According to r2SCAN+rVV10, a-Si0.159C0.841:H (31 at.% H, mass density 1.787 g cm⁻³) (remark: a learned potential made the glass) has a Young's modulus of 93.0 GPa, an average CN of 3.35, a bond length (mean) of 1.626 Å, a formation energy E_f of 0.230 eV per atom and a P of 0.30 GPa.
At the r2SCAN+rVV10 level, a-Te-Ge-Sb (24 at.% Ge and 18 at.% Sb, balance Te) (remark: a learned potential made the glass) shows a density of 5.637 g/cm^3, a Young's modulus of 22.2 GPa, an average CN of 2.77, a bond length (mean) of 2.799 Å and a formation energy E_f of 0.0342 eV per atom.
At the r2SCAN with HSE06's shift level, a-S-Se-Ge (30 at.% Se and 17 at.% Ge, balance S) (remark: a learned potential made the glass) shows a real part of the refractive index at 1550 nm of 2.231.
At the r2SCAN+rVV10 level, a-Si35.6Ba4.8O26.8N32.8 (remark: a learned potential made the glass) shows a density of 3.198 g/cm^3, a Young's modulus of 126 GPa, a mean cation coordination number of 4.43, a bond length (mean) of 1.957 Å and a formation energy E_f of -1.89 eV per atom.
According to r²SCAN, a-Si-P-Al-O (cation ratio Si:P:Al = 80:14:6) (remark: a learned potential made the glass) has a zero-frequency dielectric constant of 4.01.
At the r2SCAN with HSE06's shift level, amorphous indium tin gallium zinc oxide (In0.55Sn0.27Ga0.1Zn0.08O1.595) (remark: a learned potential made the glass) shows a real part of the refractive index at 633 nm of 2.084.
According to r2SCAN with HSE06's shift, amorphous Si67Zr17Al9Mg7 oxynitride with 28% N (remark: a learned potential made the glass) has a calculated Tauc gap energy E_T of 4.18 eV and a real part of the refractive index at 633 nm of 1.800.
According to r2SCAN with HSE06's shift, amorphous Al51Si49 oxynitride with 26% N (remark: a learned potential made the glass) has a calculated Tauc gap energy E_T of 5.43 eV and a real part of the refractive index at 633 nm of 1.713.